Crystal, Space group, Case, Method, Remark, "Transverse orbital magnetoresistance Δρ/ρ (averaged over three axes, with field times mean free path at 100 T nm) [%]", "Transverse orbital magnetoresistance Δρ/ρ (averaged over three axes, with field times mean free path at 1000 T nm) [%]", "Longitudinal orbital magnetoresistance Δρ/ρ (averaged over three axes, with field times mean free path at 100 T nm) [%]", "Longitudinal orbital magnetoresistance Δρ/ρ (averaged over three axes, with field times mean free path at 1000 T nm) [%]"
Y3Pd2, R-3, r2SCAN structure, PBEsol + Boltzmann transport with a constant mean free path, "not checked against measurements; a lower, magnetic state may exist", 5.1, 110, 3.0, 48
RhLa, #63, "after r2SCAN structural relaxation, unit cell with a < c < b", PBEsol + Boltzmann transport with a constant mean free path, not checked against measurements, 2.3, 70, 1.0, 24